Computed values

Within MEAM (force field), intermetallic MnFe2 [Cmmm, no. 65] (+1.5% biaxial (001) strain at constant perpendicular cell length) is found to have a strain energy of 6.053 meV atom⁻¹ and an average in-plane stress (tensile positive) of 5.212 GPa. yttrium scandium indium nitride (YSc2InN4) [Pmm2, no. 25] (+0.8% equibiaxial strain in (001)) was studied in PBEsol, where its strain energy equals 1.977 meV atom⁻¹ and its average in-plane stress (tensile positive) equals 3.127 GPa. Within PBE, Ta2W3MoN6 [Amm2] (+4.5% uniaxial strain along [010], other dimensions held) (remark: doubtful) is found to have a strain energy of 37.73 meV atom⁻¹. high quartz (SiO2) (-2.4% equibiaxial strain in (0001)) was studied in non-SCC DFTB (tight binding), where its strain energy equals 6.435 meV atom⁻¹ and its average in-plane stress (tensile positive) equals -3.285 GPa. Within PBE+D3(BJ), niobium tungsten selenide (NbWSe4) [C2/m, no. 12] (+1% equibiaxial strain in (100)) is found to have a strain energy of 2.471 meV atom⁻¹ and an average in-plane stress (tensile positive) of 2.030 GPa. Within PW91, Sn2Ge5Si5 [P1, no. 1] ([010]–[001] shear strain: +2.25%) is found to have a strain energy of 1.348 meV atom⁻¹ and a shearing stress of 0.763 GPa. barium zirconium titanium oxide (Ba3ZrTi2O9) [Amm2, no. 38] (+2% equibiaxial strain in (001)) was studied in PET-OMAD-S (machine-learned potential), where its strain energy equals 10.50 meV atom⁻¹ and its average in-plane stress (tensile positive) equals 6.080 GPa. PtNiSi2 [Pmn21] (-3.6% biaxial strain in the (010) plane) was studied in PET-OMAD-S (machine-learned potential), where its strain energy equals 24.07 meV atom⁻¹ and its average in-plane stress (tensile positive) equals -8.584 GPa.